Relaxed structures from a DFT study of these cases:
- an N dangling bond (backed by two Si) with S in place of the N near the interface of Si3N4 on the polar faces of GaN
- an N dangling bond (backed by two Si) near the interface of Si3N4 on the polar faces of GaN

They can include metastable forms and reference structures, such as a clean host or a free molecule. Learned potentials proposed many of the starting structures, and made any amorphous part.

A periodic cell (Ga75H20N145SSi50, charge -2), relaxed in r2SCAN:
291
Lattice="11.4786 0 0 -0.4415 11.4701 0 -0.2932 -0.2245 23.9293" pbc="T T T"
H 7.231 10.276 0.013
N 10.168 1.208 0.425
N 9.168 4.381 0.691
N -0.002 6.568 0.651
N 1.686 0.41 0.831
N 6.984 1.949 0.779
N 3.836 2.706 0.835
N 0.753 3.543 0.843
N 6.126 4.967 0.765
N 10.541 9.605 0.795
N 4.299 11.072 0.766
N 3.046 5.76 0.867
N 8.296 7.341 0.932
N 5.255 8.063 0.892
N 2.165 8.84 0.894
N 7.413 10.385 1
Ga 8.73 2.467 1.261
Ga 9.234 10.952 1.313
Ga 6.528 0.26 1.449
Ga 0.399 1.651 1.363
Ga 5.691 3.154 1.417
Ga 4.74 6.248 1.425
Ga 1.781 7.009 1.41
Ga 10.118 7.827 1.399
Ga 0.835 10.168 1.41
Ga 3.369 0.886 1.454
Ga 2.575 4.07 1.477
Ga 10.926 4.819 1.472
Ga 7.84 5.546 1.474
Ga 3.918 9.329 1.509
Ga 6.989 8.6 1.564
N 0.353 1.725 3.337
N 8.787 2.492 3.271
N 10.098 7.835 3.342
N 9.216 10.924 3.292
N 6.529 0.186 3.397
N 3.472 0.937 3.401
N 5.65 3.249 3.369
N 2.564 3.989 3.414
N 10.958 4.806 3.376
N 7.869 5.539 3.389
N 4.809 6.305 3.389
N 1.689 7.072 3.379
N 3.91 9.356 3.423
N 0.809 10.113 3.378
N 6.995 8.602 3.464
Ga 1.68 0.44 4.001
Ga 10.085 1.224 3.993
Ga 7.01 1.984 3.972
Ga 3.898 2.721 4.035
Ga 0.8 3.488 4.019
Ga 9.198 4.249 4.006
Ga 6.098 5.018 4.03
Ga 3.022 5.79 4.005
Ga -0.059 6.584 4.037
Ga 8.342 7.325 4.035
Ga 2.119 8.852 4.035
Ga 10.524 9.641 3.995
Ga 7.455 10.418 4.012
Ga 5.225 8.072 4.069
Ga 4.342 11.149 4.064
N 7.004 1.98 5.939
N 1.69 0.452 5.969
N 10.092 1.216 5.958
N 3.902 2.736 5.985
N 0.811 3.5 5.97
N 9.211 4.266 5.953
N 6.112 5.025 5.971
N 3.023 5.794 5.964
N -0.066 6.572 5.979
N 8.339 7.336 5.971
N 5.226 8.088 6
N 2.131 8.868 5.981
N 10.529 9.641 5.951
N 7.452 10.407 5.964
N 4.342 11.154 6.006
Ga 6.56 0.203 6.608
Ga 3.445 0.96 6.633
Ga 0.377 1.722 6.635
Ga 8.762 2.482 6.596
Ga 5.673 3.236 6.603
Ga 2.577 4.014 6.615
Ga 10.979 4.779 6.605
Ga 7.882 5.546 6.578
Ga 4.784 6.294 6.611
Ga 1.712 7.079 6.604
Ga 10.101 7.87 6.61
Ga 7.003 8.62 6.586
Ga 3.894 9.366 6.62
Ga 0.81 10.147 6.632
Ga 9.214 10.907 6.617
N 7.879 5.565 8.515
N 1.72 7.088 8.547
N 6.998 8.627 8.53
N 6.548 0.195 8.57
N 3.446 0.969 8.592
N 0.389 1.728 8.61
N 8.758 2.495 8.551
N 5.667 3.238 8.557
N 2.579 4.017 8.575
N 10.994 4.79 8.558
N 4.789 6.291 8.558
N 10.11 7.903 8.559
N 3.894 9.358 8.561
N 0.823 10.153 8.606
N 9.216 10.911 8.578
Ga 9.206 4.299 9.133
Ga -0.053 6.602 9.142
Ga 8.337 7.355 9.125
Ga 5.237 8.085 9.146
Ga 10.088 1.227 9.205
Ga 6.994 1.978 9.197
Ga 3.901 2.751 9.228
Ga 6.129 5.019 9.163
Ga 3.015 5.8 9.205
Ga 2.135 8.86 9.228
Ga 7.448 10.398 9.19
Ga 4.321 11.143 9.179
Ga 1.706 0.448 9.298
Ga 0.833 3.511 9.252
Ga 10.55 9.68 9.287
N 8.35 7.38 11.043
N 10.068 1.247 11.147
N 9.201 4.345 11.06
N 6.147 4.995 11.114
N -0.053 6.638 11.066
N 5.253 8.053 11.085
N 4.281 11.1 11.124
N 6.997 1.963 11.17
N 3.908 2.763 11.194
N 3.011 5.803 11.153
N 2.155 8.835 11.188
N 7.442 10.396 11.159
N 1.729 0.443 11.307
N 0.833 3.531 11.254
N 10.566 9.748 11.324
Ga 10.965 4.871 11.647
Ga 6.49 0.15 11.712
Ga 8.777 2.568 11.7
Ga 7.875 5.628 11.712
Ga 4.802 6.259 11.702
Ga 10.099 7.908 11.723
Ga 7.007 8.595 11.701
Ga 5.685 3.234 11.787
Ga 1.683 7.055 11.812
Ga 3.938 9.288 11.751
Ga 3.51 0.974 11.854
Ga 0.348 1.721 11.868
Ga 2.606 4.056 11.926
Ga 9.139 11 11.873
Ga 0.934 10.108 12.011
H 0.171 1.569 13.409
N 6.1 -0.064 13.537
H 4.002 1.217 13.527
N 8.94 2.963 13.555
N 10.796 5.204 13.585
N 8.083 5.781 13.635
N 5.008 6.115 13.603
N 10.003 7.822 13.627
N 6.991 8.284 13.593
N 1.412 7.131 13.743
N 4.07 8.683 13.75
N 5.594 3.177 13.849
N 2.961 4.273 13.802
N 9.013 0.015 13.951
H -0.01 4.541 13.998
N 1.592 9.819 13.963
H 6.563 3.4 14.098
Si 9.151 4.579 14.079
Si 8.406 7.421 14.138
H 4.277 9.626 14.116
Si -0.211 6.839 14.248
Si 5.504 7.616 14.189
Si 4.574 4.651 14.343
H 0.438 2.677 14.442
Si 5.485 1.293 14.489
Si 2.397 8.341 14.475
H 9.314 10.986 14.487
Si 6.947 11.192 14.616
Si 8.797 1.724 14.709
N 7.203 1.383 15.242
N 0.554 3.402 15.159
Si 0.9 10.612 15.232
Si 2.185 3.896 15.261
N 1.519 0.821 15.483
N 10.677 10.648 15.658
N 3.374 2.727 15.847
N 9.205 4.341 15.752
N 8.475 7.851 15.848
N 4.635 0.428 15.909
N 10.076 1.846 15.902
N 5.71 7.64 15.904
N 6.605 10.175 15.922
N -0.38 6.78 15.998
N 4.723 4.826 16.081
Si -0.114 0.815 16.249
Si 10.608 3.461 16.17
N 2.82 8.052 16.166
Si 3.014 1.167 16.282
H 9.055 5.138 16.354
N 1.971 5.25 16.39
Si 7.05 8.59 16.431
Si 9.816 7.585 16.874
Si 4.394 7.923 16.895
N 1.303 10.059 16.876
Si 5.288 10.871 16.899
H 6.413 2.033 17.013
Si 4.553 3.33 16.964
Si 0.51 5.741 17.118
Si 3.467 5.381 17.194
Si -0.352 10.214 17.285
Si 2.552 9.215 17.541
N 4.286 9.576 17.511
N 11.085 4.214 17.608
N 5.714 2.352 17.694
H 6.842 6.044 17.849
N 2.575 1.361 17.928
N 10.309 8.915 17.9
N -0.148 0.336 17.965
N 9.426 6.447 18.087
N 4.073 6.692 18.095
N 7.107 8.764 18.145
N 6.875 0.124 18.153
N 3.52 3.993 18.19
H 2.019 0.628 18.341
N 0.629 6.765 18.536
H 8.774 2.158 18.646
Si 7.962 5.996 18.802
Si 2.683 2.736 18.94
Si 7.385 10.364 18.863
Si 5.936 1.278 19.127
N 9.671 2.214 19.121
Si 10.094 3.895 19.059
N 8.387 4.432 19.348
N 2.188 8.885 19.256
Si 10.386 0.68 19.402
Si 10.604 6.534 19.355
N 8.986 10.671 19.472
Si 10.121 9.291 19.599
Si 1.731 7.294 19.75
Si 6.535 8.128 19.716
Si 4.325 6.266 19.816
N 5.004 -0.049 19.927
N 1.313 3.049 19.974
N 3.827 2.297 20.116
N 10.965 5.012 20.066
N 5.457 4.896 20.157
N 2.588 5.855 20.217
N 7.552 6.88 20.246
N 6.42 2.473 20.348
N 9.986 7.773 20.341
N 4.93 7.91 20.263
N 6.657 9.76 20.304
Si 7.138 4.031 20.436
N -0.005 9.992 20.352
N 2.163 0.329 20.517
Si 1.721 10.063 20.535
Si 1.136 4.673 20.637
Si 4.914 3.361 20.748
Si 3.798 0.729 20.796
Si 4.809 9.756 20.782
H -0.371 10.737 20.959
N 11.002 0.942 21.12
Si 1.143 1.602 21.053
Si 8.744 7.386 21.476
N 3.175 9.913 21.615
S 0.979 7.718 21.924
Si 7.279 10.103 21.908
N 8.371 0.29 22.122
N 7.362 4.285 22.173
N 0.74 4.83 22.342
N 8.233 8.761 22.301
N 4.521 3.637 22.401
N 9.528 6.012 22.394
N 5.548 10.151 22.388
H 7.574 0.829 22.483
N 4.102 0.942 22.471
Si 9.82 1.24 22.5
N 1.684 2.306 22.535
N 10.117 3.023 22.516
H 5.508 6.107 22.559
Si -0.236 6.192 22.814
Si 8.956 4.366 22.855
Si 4.065 10.823 22.95
Si 3.436 2.402 23.047
Si 5.79 4.711 22.952
Si 0.374 3.335 23.054
H 10.209 9.352 23.701
H 7.962 7.259 23.85
H 4.994 7.893 23.802
H 1.916 8.603 23.801

A periodic cell (Ga75H20N145SSi50, charge -1, net moment 1 μB), relaxed in r2SCAN:
291
Lattice="11.4786 0 0 -0.4415 11.4701 0 -0.2932 -0.2245 23.9293" pbc="T T T"
H 7.198 10.297 0.029
N 10.158 1.221 0.456
N 9.147 4.359 0.722
N 6.975 1.944 0.826
N 6.11 4.97 0.775
N -0.062 6.527 0.766
N 10.524 9.595 0.821
N 4.31 11.069 0.786
N 1.679 0.409 0.856
N 3.831 2.716 0.853
N 0.745 3.556 0.856
N 3.024 5.764 0.91
N 5.242 8.063 0.902
N 2.138 8.822 0.898
N 8.28 7.335 0.962
N 7.408 10.386 1.016
Ga 8.723 2.465 1.261
Ga 9.226 10.952 1.308
Ga 3.373 0.888 1.438
Ga 0.4 1.667 1.352
Ga 5.678 3.16 1.418
Ga 4.728 6.247 1.422
Ga 1.738 6.996 1.429
Ga 10.098 7.818 1.435
Ga 0.821 10.162 1.403
Ga 6.522 0.251 1.467
Ga 2.56 4.065 1.486
Ga 10.902 4.796 1.511
Ga 7.824 5.535 1.482
Ga 3.896 9.324 1.498
Ga 6.977 8.601 1.561
N 0.346 1.722 3.344
N 8.78 2.481 3.29
N 9.207 10.92 3.304
N 6.52 0.177 3.42
N 3.465 0.931 3.403
N 5.641 3.246 3.383
N 2.553 3.981 3.432
N 10.942 4.784 3.423
N 7.858 5.53 3.406
N 4.799 6.302 3.398
N 1.672 7.067 3.407
N 10.079 7.833 3.38
N 3.893 9.349 3.424
N 0.797 10.107 3.383
N 6.983 8.597 3.472
Ga 1.672 0.435 3.986
Ga 10.081 1.218 3.995
Ga 6.998 1.978 3.966
Ga 3.889 2.714 4.033
Ga 0.792 3.477 4.031
Ga 9.181 4.237 4.019
Ga 6.083 5.014 4.032
Ga 3.011 5.785 4
Ga -0.076 6.572 4.047
Ga 8.323 7.317 4.042
Ga 2.106 8.847 4.035
Ga 10.514 9.638 3.998
Ga 7.446 10.41 4.011
Ga 5.212 8.069 4.064
Ga 4.329 11.141 4.06
N 6.995 1.973 5.941
N 1.679 0.445 5.965
N 10.083 1.21 5.965
N 3.892 2.728 5.986
N 0.801 3.491 5.982
N 9.195 4.258 5.966
N 6.1 5.019 5.974
N 3.012 5.788 5.965
N -0.081 6.566 5.992
N 8.325 7.33 5.98
N 5.214 8.083 5.999
N 2.118 8.863 5.984
N 10.517 9.638 5.956
N 7.444 10.401 5.966
N 4.331 11.147 6.005
Ga 6.548 0.195 6.6
Ga 3.435 0.952 6.626
Ga 0.37 1.713 6.635
Ga 8.75 2.473 6.597
Ga 5.662 3.229 6.598
Ga 2.569 4.007 6.612
Ga 10.967 4.77 6.604
Ga 7.867 5.54 6.579
Ga 4.772 6.287 6.607
Ga 1.701 7.071 6.6
Ga 10.089 7.867 6.61
Ga 6.989 8.615 6.584
Ga 3.883 9.36 6.615
Ga 0.799 10.141 6.627
Ga 9.204 10.901 6.618
N 8.751 2.486 8.547
N 5.659 3.228 8.548
N 7.869 5.557 8.511
N 1.712 7.079 8.54
N 6.989 8.622 8.525
N 6.539 0.187 8.562
N 3.437 0.959 8.58
N 0.382 1.718 8.605
N 2.572 4.009 8.568
N 10.986 4.78 8.553
N 4.781 6.28 8.552
N 10.101 7.898 8.558
N 3.886 9.35 8.553
N 0.81 10.142 8.597
N 9.207 10.903 8.575
Ga 9.197 4.292 9.129
Ga -0.061 6.593 9.138
Ga 8.327 7.348 9.121
Ga 5.227 8.075 9.14
Ga 10.08 1.219 9.201
Ga 6.985 1.971 9.19
Ga 3.891 2.741 9.223
Ga 0.828 3.504 9.247
Ga 6.119 5.008 9.162
Ga 3.007 5.792 9.202
Ga 2.128 8.851 9.22
Ga 7.437 10.392 9.19
Ga 4.311 11.134 9.176
Ga 1.7 0.435 9.289
Ga 10.539 9.674 9.287
N 9.195 4.339 11.047
N 8.342 7.373 11.031
N 10.06 1.242 11.136
N 6.137 4.979 11.109
N 3.003 5.797 11.144
N -0.061 6.632 11.054
N 5.244 8.042 11.071
N 4.273 11.091 11.109
N 6.989 1.959 11.154
N 3.893 2.751 11.174
N 0.827 3.524 11.241
N 2.146 8.829 11.169
N 7.428 10.393 11.153
N 1.712 0.427 11.265
N 10.551 9.742 11.312
Ga 10.958 4.864 11.648
Ga 6.473 0.153 11.708
Ga 8.769 2.565 11.692
Ga 7.868 5.619 11.711
Ga 4.794 6.249 11.704
Ga 10.09 7.896 11.724
Ga 6.997 8.585 11.694
Ga 3.932 9.281 11.744
Ga 5.664 3.213 11.778
Ga 1.675 7.05 11.808
Ga 3.485 0.959 11.868
Ga 0.347 1.71 11.855
Ga 2.603 4.049 11.928
Ga 9.126 11 11.873
Ga 0.929 10.1 12.001
H 3.751 1.112 13.441
H 0.197 1.531 13.391
N 6.11 -0.003 13.537
N 8.938 2.963 13.536
N 10.795 5.201 13.572
N 8.081 5.774 13.621
N 5.015 6.104 13.596
N 9.998 7.818 13.617
N 6.99 8.28 13.577
N 1.406 7.135 13.725
N 4.069 8.688 13.721
N 2.959 4.276 13.795
N 9.042 0.002 13.908
N 5.585 3.134 13.858
N 1.572 9.827 13.92
H -0.014 4.539 14.001
H 6.558 3.384 14.075
Si 9.153 4.578 14.076
Si 8.402 7.414 14.137
H 4.275 9.623 14.108
Si -0.213 6.837 14.247
Si 5.504 7.612 14.184
Si 4.564 4.65 14.356
H 0.45 2.685 14.452
Si 2.391 8.349 14.459
H 9.342 10.981 14.472
Si 5.61 1.33 14.57
Si 6.981 11.175 14.593
Si 8.843 1.724 14.693
N 0.556 3.426 15.149
Si 0.886 10.63 15.197
N 7.269 1.372 15.259
Si 2.187 3.909 15.268
N 1.525 0.836 15.461
N 10.668 10.666 15.631
N 9.207 4.341 15.745
N 3.371 2.739 15.845
N 8.47 7.825 15.841
N 4.672 0.476 15.886
N 10.101 1.86 15.875
N 5.712 7.642 15.888
N 6.635 10.172 15.898
N -0.379 6.772 15.986
N 4.727 4.824 16.083
N 2.826 8.069 16.135
Si -0.103 0.823 16.244
Si 10.617 3.475 16.179
Si 3.013 1.18 16.278
H 9.034 5.13 16.352
N 1.985 5.261 16.39
Si 7.056 8.582 16.431
N 1.296 10.063 16.813
Si 9.817 7.571 16.871
Si 4.394 7.93 16.88
Si 5.322 10.888 16.882
Si 4.554 3.329 16.972
H 6.465 2.08 17.051
Si 0.525 5.756 17.127
Si 3.473 5.377 17.215
Si -0.349 10.217 17.271
N 4.303 9.604 17.439
Si 2.569 9.266 17.494
N -0.381 4.222 17.612
N 5.731 2.373 17.7
N -0.143 0.347 17.937
N 2.593 1.349 17.931
H 6.874 6.039 17.867
N 10.287 8.918 17.864
N 6.88 0.136 18.133
N 9.452 6.45 18.105
N 4.088 6.701 18.089
N 7.102 8.772 18.139
N 3.526 3.977 18.197
H 2.094 0.591 18.374
N 0.66 6.789 18.525
H 8.777 2.16 18.763
Si 7.993 5.992 18.824
Si 7.383 10.377 18.852
Si 2.697 2.719 18.972
Si 5.931 1.285 19.13
N 9.72 2.214 19.139
Si 10.125 3.898 19.081
N 2.243 8.938 19.165
Si 10.424 0.661 19.407
N 8.407 4.428 19.377
Si 10.651 6.552 19.368
N 8.975 10.682 19.448
Si 10.096 9.286 19.564
Si 1.82 7.352 19.703
Si 6.546 8.128 19.718
Si 4.339 6.262 19.825
N 5.044 -0.036 19.92
N 1.329 3.058 20.007
N 3.835 2.242 20.138
N 10.992 5.029 20.074
N 5.466 4.882 20.168
N 2.606 5.835 20.168
N -0.036 10.067 20.18
N 7.575 6.893 20.252
N 4.947 7.912 20.271
N 6.688 9.761 20.31
N 6.43 2.466 20.354
Si 7.135 4.027 20.444
N 10.027 7.78 20.37
N 2.147 0.282 20.597
Si 1.689 9.946 20.587
Si 1.164 4.718 20.652
Si 3.797 0.634 20.845
Si 4.91 3.334 20.753
Si 4.872 9.802 20.79
H -0.384 10.733 20.877
Si 1.164 1.597 21.087
N 11.014 0.951 21.161
Si 8.764 7.386 21.491
N 3.292 10.053 21.592
S 1.354 7.969 21.704
Si 7.333 10.114 21.913
N 8.407 0.309 22.127
N 7.34 4.248 22.195
N 8.273 8.771 22.321
H 7.589 0.843 22.438
N 4.508 3.657 22.405
N 0.731 4.945 22.369
N 9.447 5.987 22.436
N 5.627 10.19 22.42
N 4.132 0.974 22.513
Si 9.838 1.272 22.492
N 10.126 3.05 22.541
N 1.687 2.359 22.562
H 5.524 6.124 22.578
Si 8.931 4.357 22.871
Si 5.783 4.716 22.947
Si -0.331 6.299 22.882
Si 4.135 10.861 22.96
Si 3.436 2.423 23.052
Si 0.385 3.42 23.053
H 10.17 9.308 23.728
H 4.984 7.888 23.811
H 1.891 8.569 23.803
H 7.971 7.236 23.876

A periodic cell (Ga75H20N145SSi50), relaxed in r2SCAN:
291
Lattice="11.4786 0 0 -0.4415 11.4701 0 -0.2932 -0.2245 23.9293" pbc="T T T"
H 7.247 10.26 0.025
N 10.174 1.205 0.452
N 9.181 4.361 0.719
N 6.997 1.94 0.807
N 6.138 4.958 0.786
N -0.018 6.521 0.762
N 10.554 9.59 0.842
N 4.316 11.057 0.773
N 1.695 0.394 0.868
N 3.857 2.691 0.853
N 0.768 3.529 0.869
N 3.051 5.749 0.916
N 5.271 8.053 0.917
N 8.311 7.328 0.959
N 2.184 8.828 0.994
N 7.427 10.374 1.013
Ga 8.742 2.462 1.262
Ga 9.248 10.935 1.315
Ga 6.538 0.244 1.449
Ga 0.416 1.644 1.373
Ga 5.702 3.145 1.43
Ga 4.748 6.24 1.438
Ga 1.777 6.996 1.449
Ga 10.132 7.81 1.436
Ga 0.849 10.149 1.442
Ga 3.384 0.869 1.46
Ga 2.586 4.052 1.494
Ga 10.937 4.794 1.511
Ga 7.855 5.533 1.489
Ga 3.934 9.318 1.533
Ga 7.005 8.588 1.573
N 8.796 2.478 3.285
N 9.221 10.915 3.307
N 6.536 0.174 3.406
N 3.482 0.924 3.415
N 0.36 1.715 3.356
N 5.659 3.239 3.386
N 2.572 3.972 3.436
N 10.962 4.784 3.417
N 7.878 5.526 3.408
N 4.818 6.296 3.409
N 1.694 7.056 3.427
N 10.101 7.826 3.381
N 0.813 10.107 3.416
N 7.006 8.591 3.479
N 3.925 9.348 3.453
Ga 1.688 0.431 4.006
Ga 10.094 1.212 4
Ga 7.016 1.971 3.968
Ga 3.906 2.708 4.041
Ga 0.808 3.474 4.033
Ga 9.202 4.234 4.019
Ga 6.104 5.009 4.037
Ga 3.03 5.777 4.013
Ga 8.346 7.313 4.048
Ga 2.128 8.842 4.045
Ga 10.529 9.633 4.008
Ga 7.46 10.408 4.012
Ga -0.055 6.569 4.057
Ga 5.235 8.063 4.079
Ga 4.352 11.14 4.073
N 7.007 1.971 5.941
N 1.69 0.447 5.979
N 10.092 1.21 5.968
N 3.905 2.727 5.992
N 0.812 3.491 5.984
N 9.207 4.257 5.965
N 6.114 5.016 5.978
N 3.025 5.785 5.975
N -0.071 6.565 6
N 8.336 7.329 5.985
N 5.228 8.079 6.011
N 2.131 8.862 5.995
N 10.525 9.637 5.964
N 7.452 10.401 5.967
N 4.345 11.149 6.016
Ga 6.56 0.195 6.607
Ga 3.447 0.953 6.631
Ga 0.378 1.714 6.637
Ga 8.76 2.474 6.598
Ga 5.674 3.228 6.6
Ga 2.58 4.005 6.616
Ga 10.977 4.77 6.607
Ga 7.878 5.539 6.581
Ga 4.785 6.285 6.613
Ga 1.713 7.07 6.603
Ga 10.098 7.866 6.615
Ga 7.001 8.615 6.588
Ga 3.896 9.359 6.62
Ga 0.809 10.14 6.628
Ga 9.211 10.901 6.62
N 8.753 2.489 8.549
N 7.873 5.561 8.515
N 1.715 7.082 8.544
N 6.992 8.625 8.53
N 6.545 0.19 8.57
N 3.444 0.963 8.585
N 0.384 1.721 8.607
N 5.665 3.231 8.552
N 2.577 4.01 8.573
N 10.989 4.782 8.557
N 4.787 6.283 8.558
N 10.102 7.901 8.563
N 3.893 9.353 8.559
N 0.814 10.147 8.6
N 9.207 10.906 8.578
Ga 9.199 4.295 9.127
Ga -0.059 6.597 9.134
Ga 8.327 7.351 9.123
Ga 5.232 8.077 9.142
Ga 10.082 1.223 9.198
Ga 6.989 1.974 9.193
Ga 3.898 2.744 9.22
Ga 0.831 3.507 9.244
Ga 6.123 5.011 9.164
Ga 3.011 5.795 9.198
Ga 2.132 8.856 9.213
Ga 7.44 10.393 9.192
Ga 4.315 11.138 9.174
Ga 1.705 0.442 9.284
Ga 10.541 9.679 9.278
N 9.188 4.343 11.048
N 8.331 7.382 11.037
N 10.057 1.248 11.135
N 6.132 4.988 11.116
N 3.001 5.805 11.143
N -0.069 6.641 11.052
N 5.24 8.047 11.078
N 4.271 11.099 11.111
N 6.986 1.964 11.162
N 3.896 2.758 11.174
N 0.823 3.529 11.241
N 2.142 8.839 11.166
N 7.424 10.395 11.16
N 1.716 0.441 11.267
N 10.548 9.751 11.306
Ga 10.953 4.87 11.634
Ga 6.471 0.157 11.707
Ga 8.767 2.569 11.69
Ga 7.864 5.626 11.706
Ga 4.789 6.256 11.705
Ga 10.079 7.908 11.71
Ga 6.987 8.591 11.704
Ga 3.927 9.288 11.732
Ga 0.342 1.716 11.848
Ga 5.664 3.224 11.779
Ga 1.669 7.058 11.791
Ga 3.49 0.969 11.862
Ga 2.602 4.054 11.906
Ga 9.123 11.005 11.862
Ga 0.919 10.114 11.977
H 3.8 1.142 13.447
H 0.181 1.522 13.383
N 6.093 -0.01 13.537
N 8.931 2.965 13.539
N 10.777 5.214 13.556
N 8.063 5.781 13.622
N 4.994 6.113 13.608
N 9.972 7.84 13.606
N 6.964 8.287 13.601
N 1.386 7.162 13.71
N 4.052 8.699 13.728
N 2.957 4.265 13.776
N 9.023 0.006 13.908
N 5.579 3.153 13.876
N 1.557 9.864 13.906
H -0.029 4.557 13.984
H 6.553 3.398 14.092
Si 9.138 4.585 14.066
Si 8.385 7.419 14.136
H 4.266 9.64 14.096
Si -0.237 6.853 14.21
Si 5.478 7.618 14.196
H 0.4 2.682 14.407
Si 4.55 4.658 14.359
Si 2.36 8.386 14.428
H 9.326 10.989 14.465
Si 5.585 1.334 14.552
Si 6.963 11.175 14.59
Si 8.819 1.721 14.687
N 0.524 3.413 15.115
Si 2.162 3.882 15.22
Si 0.878 10.677 15.176
N 7.245 1.371 15.258
N 1.514 0.879 15.456
N 10.663 10.69 15.625
N 9.187 4.344 15.737
N 3.379 2.766 15.847
N 4.661 0.491 15.896
N 10.068 1.852 15.889
N -0.413 6.767 15.941
N 5.672 7.639 15.929
N 8.453 7.826 15.851
N 6.619 10.172 15.903
N 4.704 4.875 16.111
N 2.775 8.139 16.12
Si -0.113 0.845 16.249
Si 10.587 3.463 16.154
Si 3.009 1.207 16.274
H 9.028 5.138 16.341
N 1.949 5.248 16.311
Si 7.04 8.585 16.44
Si 4.324 7.99 16.846
N 1.294 10.146 16.811
Si 9.82 7.578 16.86
Si 5.33 10.917 16.881
Si 4.546 3.362 16.989
Si 0.477 5.711 17.03
H 6.448 2.109 17.052
Si 3.397 5.372 17.173
Si -0.359 10.236 17.25
Si 2.559 9.361 17.478
N 4.292 9.637 17.451
N -0.384 4.199 17.584
N 5.718 2.392 17.713
N 2.567 1.391 17.922
H 6.924 6.055 17.883
N 10.34 8.914 17.866
N -0.148 0.349 17.951
N 6.889 0.145 18.147
N 9.511 6.449 18.1
N 3.758 6.781 18.141
N 7.119 8.777 18.145
N 3.497 4.024 18.204
H 2.01 0.657 18.333
N 0.729 6.729 18.404
H 8.828 2.188 18.691
Si 8.053 6.006 18.836
Si 7.402 10.379 18.862
Si 2.692 2.748 18.97
Si 5.936 1.291 19.137
Si 10.161 3.913 19.081
Si 2.18 7.194 19.14
N 9.732 2.231 19.157
N 2.233 8.919 19.153
Si 10.742 6.579 19.345
Si 10.417 0.68 19.419
N 8.449 4.438 19.383
N 9.009 10.671 19.46
Si 10.15 9.288 19.574
Si 6.593 8.122 19.723
N 5.036 -0.06 19.928
N 1.369 3.084 20.041
Si 4.377 6.23 19.974
N 3.9 2.267 20.078
N -0.426 5.055 20.051
N 5.489 4.881 20.175
N 4.983 7.875 20.248
N 2.613 5.935 20.273
N 7.62 6.891 20.263
N 10.053 7.778 20.328
N 6.684 9.759 20.308
N 0.029 9.997 20.289
N 6.472 2.467 20.362
N 2.183 0.309 20.527
Si 7.202 4.017 20.464
Si 1.744 10.002 20.512
Si 1.18 4.748 20.703
Si 3.814 0.7 20.797
Si 4.961 3.328 20.766
Si 4.852 9.769 20.785
H -0.324 10.704 20.944
N 11.032 0.932 21.15
Si 1.175 1.595 21.083
Si 8.827 7.392 21.493
N 3.215 9.892 21.587
Si 7.321 10.1 21.915
N 8.399 0.294 22.129
N 7.389 4.279 22.198
S 0.84 7.869 22.218
N 8.283 8.768 22.302
N 4.547 3.616 22.41
N 0.765 4.867 22.396
N 9.56 6.014 22.437
N 5.58 10.144 22.396
H 7.591 0.836 22.455
N 4.118 0.925 22.475
Si 9.841 1.25 22.508
N 10.146 3.029 22.537
N 1.707 2.303 22.571
H 5.518 6.091 22.579
Si 8.992 4.38 22.878
Si -0.199 6.263 22.901
Si 4.084 10.803 22.95
Si 5.814 4.695 22.972
Si 3.454 2.383 23.063
Si 0.404 3.358 23.073
H 10.274 9.309 23.748
H 5.002 7.886 23.826
H 7.997 7.235 23.875
H 1.855 8.536 23.892
